Calculated properties

When MgZn2SeTe2 (P3m1) is calculated with PET-OMAD-S (machine-learned potential), the lowest zone-center optical phonon frequency (negative if imaginary) is 35.80 cm-1.
When ordered Mg1.5Hg0.5Ag (P4/mmm) is calculated with SevenNet-0 (machine-learned potential), the lowest zone-center optical phonon frequency (negative if imaginary) is 45.49 cm-1.
We ran DFT (r2SCAN) on URhSi5 (P4/mmm) and found that its lowest zone-center optical phonon frequency (negative if imaginary) is -64.83 cm-1.
We ran rVV10 on CSe2 (carbon diselenide) (Pnma) and found that its lowest zone-center optical phonon frequency (negative if imaginary) is 16.82 cm-1.
When NaLiNb2Te4 (P-3m1) is calculated with DFT (r2SCAN), the lowest zone-center optical phonon frequency (negative if imaginary) is 33.96 cm-1.
We ran DFT (PBEsol) on CsRhS2 (R-3m) and found that its lowest zone-center optical phonon frequency (negative if imaginary) is 69.83 cm-1.
When Sc2AuTl (P4/mmm) is calculated with DFT (PBEsol), the lowest zone-center optical phonon frequency (negative if imaginary) is 57.55 cm-1.
When NiAl2 (Fm-3m) (on the lattice of NiSi2) is calculated with PET-OMat-S (machine-learned potential), the lowest zone-center optical phonon frequency (negative if imaginary) is 335.9 cm-1.
We ran MACE-MPA-0 (machine-learned potential) on Mg2AgAuSe4 (Cmmm) and found that its lowest zone-center optical phonon frequency (negative if imaginary) is 24.91 cm-1.
We ran MACE-MPA-0 (machine-learned potential) on WPt5 (P4/mmm) and found that its lowest zone-center optical phonon frequency (negative if imaginary) is 44.35 cm-1.
We ran SevenNet-0+D3(BJ) (machine-learned potential) on LiScZr2O6 (R3) and found that its lowest zone-center optical phonon frequency (negative if imaginary) is 163.6 cm-1.
We ran MACE-MPA-0 (machine-learned potential) on ordered GeS0.5Te0.5 (R3m) (-1.5% biaxial strain in the (0001) plane) (remark: doubtful: it relaxed to a cell whose proportions differ from the given one's by over 8%) and found that its lowest zone-center optical phonon frequency (negative if imaginary) is 61.18 cm-1.
We ran PET-MAD-S 1.6+D3(BJ) (machine-learned potential) on C7H10O5 (P21) (at 2 GPa) and found that its lowest zone-center optical phonon frequency (negative if imaginary) is 59.11 cm-1.
We ran PET-OMat-S (machine-learned potential) on CrRh2S4 (Fd-3m) and found that its lowest zone-center optical phonon frequency (negative if imaginary) is -132.2 cm-1.
When Au2CoSn (Fm-3m) is calculated with DFT (r2SCAN) (remark: not the ground state; doubtful), the lowest zone-center optical phonon frequency (negative if imaginary) is 80.57 cm-1.
We ran PET-OMat-S (machine-learned potential) on In5GaAs2Sb4 (Cm) and found that its lowest zone-center optical phonon frequency (negative if imaginary) is 31.30 cm-1.
We ran PET-OMat-S (machine-learned potential) on Ru6Al5P (Immm) and found that its lowest zone-center optical phonon frequency (negative if imaginary) is 106.0 cm-1.
When Ta7Ir (Im-3m) is calculated with PET-OMat-S (machine-learned potential), the lowest zone-center optical phonon frequency (negative if imaginary) is 80.02 cm-1.
We ran DFT (PBEsol) on LiBGeO4 (I-4) (+0.5% biaxial strain in the (110) plane) and found that its lowest zone-center optical phonon frequency (negative if imaginary) is 228.3 cm-1, its mean clamped-ion dielectric constant is 3.047 and its direction-averaged n(0) is 1.746. In the lab, unstrained LiBGeO4 (I-4) shows a refractive index of 1.6914 (at 589 nm, greatest principal value).
We ran DFT (r2SCAN) on SrRh2S6 (P-31m) and found that its lowest zone-center optical phonon frequency (negative if imaginary) is -77.46 cm-1.
We ran PET-MAD-S 1.6 (machine-learned potential) on BePb3S4 (P-43m) and found that its lowest zone-center optical phonon frequency (negative if imaginary) is 35.32 cm-1.
We ran DFT (PBEsol) on ordered Hf0.5Zr1.5PbAs (P3m1) and found that its lowest zone-center optical phonon frequency (negative if imaginary) is 54.00 cm-1.
We ran DFT (r2SCAN) on Fe5Al4Ge (P4/mmm) (remark: doubtful) and found that its lowest zone-center optical phonon frequency (negative if imaginary) is 93.48 cm-1.
When Ga3Al4P6As (R3m) is calculated with MACE-MPA-0 (machine-learned potential), the lowest zone-center optical phonon frequency (negative if imaginary) is 42.85 cm-1.